| Crystal | Case | Theory | Remark | Result |
|---|---|---|---|---|
| In vacancy near the In-terminated InP(001)/Al2O3 interface | IF 1, upper cation-terminated (001) InP face against Al2O3, depth 0.2 Å in InP, NN: 3 O, 2 P | HISS | one site in one model; the defect moves or rebonds away from this site; includes a wider rearrangement of the stack; the same calculation in HSE06 missed its lab check | +3/+1 CTL relative to the InP VBM 1.07 eV |
| an As vacancy near the interface of pseudomorphic In0.5Ga0.5As on InP(001) | 9.6 Å into the In0.5Ga0.5As from interface 2, at a site bonded to 2 Ga + 2 In | HSE06 | one site in one model; one charge is only metastable; this method missed its lab check | +2/+1 CTL relative to the InP VBM -0.09 eV; E_CBM(InP) − ε(+2/+1) 1.41 eV; +1/0 CTL relative to the In0.5Ga0.5As VBM 0.78 eV; E_CBM(In0.5Ga0.5As) − ε(+1/0) -0.27 eV; +1/0 CTL relative to the InP VBM 1.24 eV; E_CBM(InP) − ε(+1/0) 0.08 eV |